First-principles data

Crystal & Space group & Case & Theory & Closest chromium–oxygen distance, charge state -1 [angstrom] & Cr displacement from the ideal lattice site, charge state -1 [angstrom] & Closest chromium–oxygen distance, charge state -2 [angstrom] & Cr displacement from the ideal lattice site, charge state -2 [angstrom] \\
\hline
ordered Hf$_{0.5}$Zr$_{0.5}$O$_2$ & P-1 & chromium at the zirconium position (Cr$_{\mathrm{Zr}}$), alloy with an ordered atomic arrangement & HSE06 & 1.92 & 0.26 & 1.97 & 0.50 \\